* WSiC2 (space group P63mc), under biaxial strain of -2% in the (0001) plane: GGA-PBE εzz (z normal to the (0001) plane) 0.987 %
* ordered Ge1.5Si1.5N4 (space group P-6), under biaxial strain of +2% in the (0001) plane: GGA-PBEsol εzz (z normal to the (0001) plane) -0.771 %
* TaWSSe3 (space group P3m1), under biaxial strain of +0.75% in the (0001) plane: PBE+D3(BJ) εzz (z normal to the (0001) plane) -0.200 %
* Cr2AlNbSe6 (space group R3), under biaxial strain of +0.75% in the (0001) plane: GGA-PBEsol εzz (z normal to the (0001) plane) -0.788 %
* MoVS2Se2 (space group P-6m2), -1.5% biaxial strain in the (0001) plane: PBE+D3(BJ) εzz (z normal to the (0001) plane) 0.839 %
* MoSeTe (space group P-6m2), under biaxial strain of -1% in the (0001) plane: rev-vdW-DF2 εzz (z normal to the (0001) plane) 0.508 %
* θ-tantalum mononitride (space group P-6m2), under biaxial strain of -0.5% in the (0001) plane: GGA-PBEsol εzz (z normal to the (0001) plane) 0.188 %
* ScAlN2 (space group P3m1), +1.5% biaxial strain in the (0001) plane: GGA-PBE εzz (z normal to the (0001) plane) -2.078 %